optB88-vdW//rev-vdW-DF2 run on reaction Ru(tmm)(CO)3(g) + Al(CH3)3(g) → RuAl(s) + 2 CH3CCH(g) + 3 CO(g) + 3/2 H2(g) + CH4(g), tmm: trimethylenemethane (remark: this method missed its lab check, putting depositions too far uphill) finished: ΔE_elec of reaction = 4.37 eV, reaction free energy ΔG(T = 200 °C, pi = 1 bar for each gas) = 0.35 eV, reaction free energy ΔG(T = 300 °C, pi = 1 bar for each gas) = -0.38 eV, reaction free energy ΔG(T = 400 °C, pi = 1 bar for each gas) = -1.10 eV